Computed values

[r2SCAN on PBEsol geometries] TaC (tantalum carbide) [Fm3̄m, No. 225], Mo randomly substituted for Ta, 2.9 per 100 lattice sites, or 6% of the Ta sites: density of states at the Fermi level = 0.30 states/(eV atom)
[PBEsol + non-self-consistent spin-orbit coupling on rescaled r2SCAN geometries] TaN (tantalum nitride) [P6̄m2, No. 187], freestanding nanowire (growth direction [101̄0], diameter 0.46 nm), 8 atoms per repeat, as Ta4N4 (remark: partly reconstructed from the ideal cut): density of states at the Fermi level (broadened, with the Fermi level inside its gap) = 0.000 states/(eV atom)
[r2SCAN on PBEsol geometries] TiN [Fm-3m], randomly placed Ti vacancies, 12.0 per 100 lattice sites, or 24% of the Ti sites: density of states at the Fermi level = 0.10 states/(eV atom)
[RPBE on rescaled r2SCAN geometries] Rh (rhodium) [Fm3̄m, No. 225], freestanding nanowire (growth direction [111], diameter 1.06 nm), 42 atoms per repeat (remark: functionals differ widely on its moments): density of states at the Fermi level = 1.77 states/(eV atom)
[r²SCAN] Mo (molybdenum) [Im3̄m, No. 229], freestanding nanowire (growth direction [100], diameter 1.69 nm), 45 atoms per repeat: density of states at the Fermi level = 0.887 states/(eV atom)
[PBEsol + non-self-consistent spin-orbit coupling on rescaled r2SCAN geometries] PtAl [P2₁3, No. 198], freestanding nanowire (growth direction [110], diameter 0.8 nm), 24 atoms per repeat, as Al12Pt12: density of states at the Fermi level = 0.519 states/(eV atom)
[r²SCAN] TiSi (titanium monosilicide) [Pnma, No. 62], isolated 0.73 nm thick (010) slab, 4 atomic layers: density of states at the Fermi level = 0.445 states/(eV atom)
[RPBE on rescaled r2SCAN geometries] RuSi (ruthenium monosilicide) [Pm3̄m, No. 221], isolated 1.77 nm thick (111) slab, 21 atomic layers, both faces Si-terminated: density of states at the Fermi level = 0.193 states/(eV atom)
[PBEsol + non-self-consistent spin-orbit coupling on rescaled r2SCAN geometries] NbAs [I41md], free-standing 0.59 nm thick (001) film, 4 atomic layers, unlike faces with the top one Nb-terminated, with 8.3 O atoms/nm² adsorbed in an ordered layer on the top face: density of states at the Fermi level (per atom of the conductor) = 0.389 states/(eV atom)
[LDA on PBEsol geometries] MoSi₂ (molybdenum disilicide) [I4/mmm, No. 139], Mo randomly substituted for Si, 12.2 per 100 lattice sites, or 18% of the Si sites (remark: run without spin, though such a defect may be magnetic; a cell changed shape, which a film might not allow): density of states at the Fermi level = 0.37 states/(eV atom)
[r2SCAN on PBEsol geometries] CoAl (cobalt aluminide) [Pm3̄m, No. 221], Co randomly substituted for Al, 11.8 per 100 lattice sites, or 24% of the Al sites, begun with parallel moments (remark: this functional tends to overestimate metals' moments): density of states at the Fermi level = 0.41 states/(eV atom)
[PBEsol] HfN [Fm-3m], randomly placed S atoms on N sites, 2.9 per 100 lattice sites, or 6% of the N sites: density of states at the Fermi level = 0.30 states/(eV atom)
[RPBE on rescaled r2SCAN geometries] Al3Sc [Pm-3m], free-standing 0.71 nm thick (111) film, 3 atomic layers, with 3.5 F atoms/nm² adsorbed in an ordered layer on the top face: density of states at the Fermi level (per atom of the conductor) = 0.435 states/(eV atom)
[PBEsol + non-self-consistent spin-orbit coupling on rescaled r2SCAN geometries] IrAl [Pm3̄m, No. 221], freestanding nanowire (growth direction [100], diameter 1.85 nm), 60 atoms per repeat, as Al30Ir30: density of states at the Fermi level = 0.329 states/(eV atom)
[r2SCAN on PBEsol geometries] NiSi2 [Fm-3m], randomly placed B atoms on Si sites, 2.9 per 100 lattice sites, or 4% of the Si sites: density of states at the Fermi level = 0.24 states/(eV atom)
[r2SCAN on PBEsol geometries] IrSi (iridium monosilicide) [Pnma, No. 62], randomly distributed O interstitials, 6.0 per 100 lattice sites: density of states at the Fermi level = 0.28 states/(eV atom)
[r²SCAN] CuAl₂ (copper dialuminide) [I4/mcm, No. 140], freestanding nanowire (growth direction [001], diameter 1.35 nm), 48 atoms per repeat, as Al32Cu16 (remark: partly reconstructed from the ideal cut): density of states at the Fermi level = 0.329 states/(eV atom)
[PBEsol] amorphous-phase Ir₆₅Al₃₅, melt-quenched (remark: a learned potential made the glass): density of states at the Fermi level = 0.65 states/(eV atom)
[LDA on PBEsol geometries] NiSi (nickel monosilicide) [Pnma, No. 62], P randomly substituted for Si, 3.1 per 100 lattice sites, or 6% of the Si sites: density of states at the Fermi level = 0.29 states/(eV atom)
[RPBE on rescaled r2SCAN geometries] Ir (iridium) [Fm3̄m, No. 225], isolated 1.09 nm thick (110) slab, 8 atomic layers (remark: a lower magnetic state may have been missed; functionals differ widely on its moments): density of states at the Fermi level = 1.62 states/(eV atom)
[LDA on PBEsol geometries] amorphous-phase Ru₃₅Al₆₅, melt-quenched (remark: one sample is partly crystalline; a learned potential made the glass): density of states at the Fermi level = 0.38 states/(eV atom)
[r2SCAN on PBEsol geometries] RhAl (rhodium aluminide) [Pm3̄m, No. 221], chemical (antisite) disorder, long-range order parameter 0.00, where 1 is ordered and 0 random (remark: the lattice partly rebuilt itself on relaxing; a cell changed shape, which a film might not allow; not fully relaxed): density of states at the Fermi level = 0.47 states/(eV atom), energy above the perfect crystal = 0.465 eV/atom
[RPBE on rescaled r2SCAN geometries] PtSi (platinum silicide) [Pnma, No. 62], freestanding nanowire (growth direction [010], diameter 1.03 nm), 20 atoms per repeat, as Pt10Si10: density of states at the Fermi level = 0.448 states/(eV atom)
[r²SCAN] Ru [P63/mmc], free-standing 2.35 nm thick (0001) film, 11 atomic layers: density of states at the Fermi level = 0.863 states/(eV atom)
[r²SCAN] Ta (tantalum) [Im3̄m, No. 229], isolated 3.04 nm thick (110) slab, 13 atomic layers (remark: a lower magnetic state may have been missed): density of states at the Fermi level = 1.18 states/(eV atom)
[PBEsol] Ru₂Al₃ [I4/mmm, No. 139], random vacancies on the Al sublattice, 6.0 per 100 lattice sites, or 10% of the Al sites: density of states at the Fermi level = 0.51 states/(eV atom)
[PBEsol on rescaled r2SCAN geometries] RuAl (ruthenium aluminide) [Pm3̄m, No. 221], isolated 3.13 nm thick (100) slab, 21 atomic layers, both faces Al-terminated: density of states at the Fermi level = 0.711 states/(eV atom)
[PBEsol on rescaled r2SCAN geometries] NiAl (nickel monoaluminide) [Pm3̄m, No. 221], isolated 1.07 nm thick (111) slab, 13 atomic layers, both faces Al-terminated: density of states at the Fermi level = 0.268 states/(eV atom)
[PBEsol + non-self-consistent spin-orbit coupling on rescaled r2SCAN geometries] Os (osmium) [P6₃/mmc, No. 194], freestanding nanowire (growth direction [101̄0], diameter 1.16 nm), 36 atoms per repeat (remark: functionals differ widely on its moments): density of states at the Fermi level = 1.30 states/(eV atom)
[PBEsol + non-self-consistent spin-orbit coupling on rescaled r2SCAN geometries] MoP [P-6m2], free-standing 1.18 nm diameter [0001] nanowire, 24 atoms per repeat, as Mo12P12: density of states at the Fermi level = 0.700 states/(eV atom)
[LDA on PBEsol geometries] amorphous-phase Mo₃Si, melt-quenched (remark: not fully relaxed; a learned potential made the glass): density of states at the Fermi level = 0.73 states/(eV atom), energy above the Pm-3n crystal = 0.358 eV/atom
[r2SCAN on PBEsol geometries] Ni₅Al₃ [Cmmm, No. 65], chemical (antisite) disorder, long-range order parameter 0.00, where 1 is ordered and 0 random (remark: a cell changed shape, which a film might not allow): density of states at the Fermi level = 0.63 states/(eV atom), energy above the perfect crystal = 0.204 eV/atom